First-principles data

r2SCAN gives a substitutional In impurity at the Al site (In_Al) in titanium trialuminide in I4/mmm (most stable of the symmetry-inequivalent sites, chemical-potential limits from the pure elements or the onset of spontaneous vacancies, other compounds neglected) (remark: not checked against measurements) an E_sol(In), Ti-rich, μ_In = E_bulk(In) of 0.16 eV and an E_sol(In), Al-rich, μ_In = E_bulk(In) of 0.74 eV. rev-vdW-DF2 on r²SCAN+rVV10 geometries predicts that one triplet O2 molecule in Si32P4O74 model of phosphosilicate glass with one phosphorus atom per eight silicon atoms (lowest-energy site in one cell, centered 2.97 Å from the nearest atom of the pristine glass, shortest O–O contact 2.89 Å) (remark: not checked against measurements; the glass is a bond-switching model; the search can miss sites where the gas takes an electron or reacts) has an insertion energy (from the gas phase, negative when bound) of -0.23 eV. rev-vdW-DF2 on r²SCAN+rVV10 geometries gives one CH4 molecule in organosilicate glass (SiCOH) with CH3/Si = 1 (Si22C22O33H66 model) (lowest-energy site in one cell, centered 2.48 Å from the nearest atom of the pristine glass, shortest H–H contact 2.23 Å) (remark: not checked against measurements; the glass is a bond-switching model) an insertion energy (from the gas phase, negative when bound) of -0.18 eV. optB86b-vdW on r²SCAN geometries gives W on Mo's site in Mo in Im-3m (remark: not checked against measurements) a dissolution energy of W, referenced to bulk W of -0.01 eV. PBEsol on r²SCAN geometries gives one excess Ru atom in hydrogenated a-Si with 10% H (total charge +1, EF halfway between the band edges, sample mean over cells with the metal at each cell's lowest-energy site) (remark: not checked against measurements; a learned potential made the glass; an electronic state is unsure; charge or spin leaves the guest in some cells; the glass settled further in some cells) a dissolution energy relative to bulk Ru of -0.31 eV and a dissolution energy with respect to a free Ru atom of -8.08 eV. optB86b-vdW on r²SCAN geometries gives Cu incorporated on the B sublattice in hexagonal ZrB2 in P6/mmm (rich limits set by the pure elements or spontaneous vacancies, ignoring other compounds) (remark: not checked against measurements; may not be converged with the cell's size) an E_sol(Cu), Zr-rich, μ_Cu = E_bulk(Cu) of 0.93 eV and an E_sol(Cu), B-rich, μ_Cu = E_bulk(Cu) of 2.51 eV. r²SCAN+rVV10 gives one triplet O2 molecule in Si2N2O (amorphous) (lowest-energy site in one cell, centered 2.58 Å from the nearest atom of the pristine glass, shortest O–O contact 2.54 Å) (remark: not checked against measurements; a learned potential made the glass; the search can miss sites where the gas takes an electron or reacts) an insertion energy (from the gas phase, negative when bound) of -0.03 eV and a ZPE correction to E_sol of 0.04 eV. rev-vdW-DF2 on r²SCAN+rVV10 geometries predicts that one H2O molecule in Ta2O5 (amorphous) (min.-energy site, 1 cell, d(center–nearest atom) = 2.3 Å in pristine glass, min. contact d(H···O) = 1.75 Å) (remark: not checked against measurements; a learned potential made the glass; for the intact gas, which may also react with the glass) has an insertion energy (from the gas phase, negative when bound) of -0.97 eV. HSE06 on r²SCAN geometries gives an interstitial Mg in OSG (SiCOH) (a quarter of bridging linkages CH2) (total cell charge 0, mean over cells of the lowest-energy site) (remark: not checked against measurements; the glass is a bond-switching model) a dissolution energy with respect to a free Mg atom of -0.61 eV. PBEsol on rescaled r²SCAN geometries gives N trapped at a vacancy in Pd in Fm-3m (N next to 5 Pd, including the vacancy's formation, N taken from NH3 with release of H2) (remark: not checked against measurements; run without spin, though r2SCAN would give the crystal moments) an E_sol (no ZPE) of 3.39 eV and a solution energy E_sol with r²SCAN ZPE of 2.97 eV. r2SCAN gives a substitutional Pt impurity at the Ru site (Pt_Ru) in ruthenium monoaluminide in Pm-3m (remark: not checked against measurements) a dissolution energy of Pt with elemental bulk Pt and Ru as reference states of -1.49 eV. rev-vdW-DF2 on r²SCAN+rVV10 geometries predicts that one CO2 molecule in hydrogenated amorphous carbon (a-C:H) with 36% H (modelled as C96H54) (at one cell's lowest site, centred 2.25 Å from the nearest atom of the undisturbed glass, closest contact O to H 2.31 Å) (remark: not checked against measurements; the glass is a bond-switching model; for the intact gas, which may also react with the glass) has an insertion energy (from the gas phase, negative when bound) of -0.14 eV. r²SCAN on r²SCAN+rVV10 geometries predicts that one CO2 molecule in Si46N32C26H28 model of a-SiCN:H at 21 at% H (min.-energy site, 1 cell, d(center–nearest atom) = 2.24 Å in pristine glass, min. contact d(O···H) = 2.27 Å) (remark: not checked against measurements; the glass is a bond-switching model; bonds of the glass change; for the intact gas, which may also react with the glass; counted from a lower form of the glass) has an insertion energy (from the gas phase, negative when bound) of -0.07 eV. PBE0-D3(BJ) on r²SCAN+rVV10 geometries gives one He atom in Si3N4 (amorphous) (min.-energy site, 1 cell, d(center–nearest atom) = 2.38 Å in pristine glass, min. contact d(He···N) = 2.43 Å) (remark: not checked against measurements; a learned potential made the glass) an insertion energy (from the gas phase, negative when bound) of 0.27 eV. PBEsol on r²SCAN geometries predicts that a substitutional Ni impurity at the N site (Ni_N) in tantalum(III) nitride in P-6m2 (rich limits from the elemental reference phases or the onset of spontaneous vacancy formation, neglecting secondary compound phases) (remark: not checked against measurements; may not be converged with the cell's size) has an E_sol(Ni), Ta-rich, μ_Ni = E_bulk(Ni) of 5.17 eV and an E_sol(Ni), N-rich, μ_Ni = E_bulk(Ni) of 7.83 eV. optB86b-vdW on r²SCAN geometries predicts that interstitial Ni in WC in P-6m2 (remark: not checked against measurements) has a dissolution energy of Ni, referenced to bulk Ni of 5.44 eV. optB86b-vdW on r²SCAN geometries gives a Ru interstitial defect (Ru_i) in elemental tantalum in P42/mnm (remark: not checked against measurements) a dissolution energy of Ru, referenced to bulk Ru of 2.04 eV. PBEsol on r²SCAN geometries gives an extra Mg atom in hydrogenated amorphous silicon, with 10% H (charge 0, mean over cells' lowest sites) (remark: not checked against measurements; a learned potential made the glass) a dissolution energy relative to bulk Mg of -0.51 eV and a dissolution energy with respect to a free Mg atom of -2.23 eV. optB86b-vdW on r²SCAN geometries gives W on Nb's site in Nb4N3 in I4/mmm (the lowest of the inequivalent sites, rich limits set by the pure elements or spontaneous vacancies, ignoring other compounds) (remark: not checked against measurements) an E_sol(W), Nb-rich, μ_W = E_bulk(W) of 1.31 eV and an E_sol(W), N-rich, μ_W = E_bulk(W) of -0.70 eV. DD-PBE0 on r²SCAN geometries gives lanthanum interstitial in amorphous SiOCN with 11% hydrogen (total charge +3, EF halfway between the band edges, sample mean over cells with the metal at each cell's lowest-energy site) (remark: not checked against measurements; the glass is a bond-switching model) a dissolution energy with respect to a free La atom of -3.93 eV. PBEsol on r²SCAN geometries gives a substitutional Zn impurity at the Ni site (Zn_Ni) in nickel monosilicide in Pnma (remark: not checked against measurements) a dissolution energy of Zn with elemental bulk Zn and Ni as reference states of 2.25 eV. r²SCAN+rVV10 on r²SCAN geometries gives a single La impurity atom in glassy SiO2 with 1 OH group to 6 Si (total charge +3, EF halfway between the band edges, sample mean over cells with the metal at each cell's lowest-energy site) (remark: not checked against measurements; the glass is a bond-switching model) a dissolution energy relative to bulk La of -1.40 eV and a dissolution energy with respect to a free La atom of -5.62 eV. HSE06 on r²SCAN geometries predicts that interstitial Al in a bond-switching model of normal-density amorphous SiO2 (total cell charge 0, mean over cells of the lowest-energy site) (remark: not checked against measurements; the glass is a bond-switching model) has a dissolution energy with respect to a free Al atom of -1.51 eV. RPBE on r²SCAN geometries predicts that an W atom dissolved interstitially in amorphous Ru80P20 (geometry-optimized from the largest cavities, site average) (remark: not checked against measurements; a learned potential made the glass) has a dissolution energy relative to bulk W of 0.53 eV. PBEsol on rescaled r²SCAN geometries gives vacancy-trapped carbon in platinum in Fm-3m (vacancy creation plus C insertion beside 5 Pt, CH4 dissociating to supply C and give off H2) (remark: not checked against measurements; run without spin, though r2SCAN would give the crystal moments) an E_sol (no ZPE) of 3.63 eV and a solution energy E_sol with r²SCAN ZPE of 3.08 eV. HSE06 on r²SCAN geometries gives amorphous silicon oxycarbide with 9% C and without H, containing one interstitial Zn atom (total charge +1, EF halfway between the band edges, sample mean over cells with the metal at each cell's lowest-energy site) (remark: not checked against measurements; the glass is a bond-switching model) a dissolution energy with respect to a free Zn atom of 0.76 eV. DD-PBE0 on r²SCAN geometries gives an extra Cu atom in amorphous SiO2 (charge -1, Fermi level at mid-gap, mean over cells' lowest sites) (remark: not checked against measurements; a learned potential made the glass) a dissolution energy with respect to a free Cu atom of 2.19 eV. r2SCAN gives C trapped at a vacancy of Ti in TiAl in P4/mmm (C next to 2 Al and 3 Ti, including the vacancy's formation, C taken from CH4 with release of H2, removed Ti referred to the pure element) (remark: not checked against measurements; run without spin, though r2SCAN would give the crystal moments; a site further from the vacancy may bind it more) an E_sol (no ZPE) of 3.03 eV and an E_sol (with ZPE) of 2.47 eV. RPBE on rescaled r²SCAN geometries predicts that sulfur trapped by the aluminum vacancy in nickel monoaluminide in Pm-3m (S adjacent to 8 Ni and 6 Al, including the cost of creating the Al vacancy, relative to gas-phase S2 and pure aluminum) (remark: not checked against measurements) has an E_sol (no ZPE) of 2.08 eV and a solution energy E_sol with r²SCAN ZPE of 2.07 eV. r²SCAN+rVV10 on r²SCAN geometries gives an Co atom dissolved interstitially in amorphous HfSiO4 (total charge +3, EF halfway between the band edges, sample mean over cells with the metal at each cell's lowest-energy site) (remark: not checked against measurements; a learned potential made the glass) a dissolution energy relative to bulk Co of 2.97 eV and a dissolution energy with respect to a free Co atom of -1.92 eV. r²SCAN on r²SCAN+rVV10 geometries predicts that one He atom in sp²-bonded amorphous BN (min.-energy site, 1 cell, d(center–nearest atom) = 3.14 Å in pristine glass, min. contact d(He···B) = 3.14 Å) (remark: not checked against measurements; the glass is a bond-switching model) has an insertion energy (from the gas phase, negative when bound) of 0.00 eV. PBEsol on rescaled r²SCAN geometries predicts that a P interstitial defect (P_i) in wolfram in Im-3m (preferred site, P with 6 W nearest neighbors, PH3 as P source and H2 as by-product) (remark: not checked against measurements) has an E_sol (no ZPE) of 5.50 eV and a solution energy E_sol with r²SCAN ZPE of 5.36 eV.